Simulation summary

Cd4SnSiO8 (I-4) / MACE-MPA-0 (machine-learned potential) / volume: 15 Å³ per atom
ScTlS2 (P63/mmc), under biaxial strain of +2% in the (10-10) plane / PET-OMAD-S (machine-learned potential) / volume: 23 Å³ per atom
CaMn4Al8 (I4/mmm) / GGA-PBE / lattice constant a: 8.872 Å / lattice constant c: 5.052 Å
HfTiO4 (I-4m2) / DFT-LDA / volume: 12 Å³ per atom
HfGeO4 (P-421m), with the lattice vectors of HfTiO4 / GGA-PBEsol / lowest optical phonon at the zone centre (negative if imaginary): 99.14 cm⁻¹ / mean electronic relative permittivity: 4.810 / long-wavelength refractive index (mean over directions): 2.193 / birefringence (extraordinary less ordinary index): 0.125
TiVO4 (I-4m2), initial space group I-4m2 / HSE06 hybrid DFT / largest spin moment on one atom: 0.893 μB
KTaO3 (Pm-3m), started as P4/mbm / GGA-PBEsol / energy relative to the Pnma structure: -255.8 meV/atom
LiTaTeO6 (Imma) / r2SCAN+D3(BJ)-ATM / mean electron mass: 0.65 electron masses